{"compound": "amorphous ternary oxide containing indium and zinc in a mole ratio of 1 to 2", "system": "O atom (bonded to 2 In and 2 Zn; 2.89 Å from the defect) at an O vacancy holding one H (charge -1; as H on metal; the missing O was bonded to 2 In and 2 Zn; nearest metals Zn at 1.9 Å, In at 2.1 Å, In at 2.3 Å, Zn at 2.7 Å and Zn at 3.2 Å)", "method": "DFT (r2SCAN)", "remark": "such values missed their lab check; a learned potential made the glass; it may ionize in a larger cell; metals trap two of the electrons, and in HSE06 such forms are almost never as stable as charge +1", "¹⁷O NMR quadrupolar coupling parameter C_Q [MHz]": -1.27, "asymmetry parameter of the nuclear quadrupole interaction": 0.71}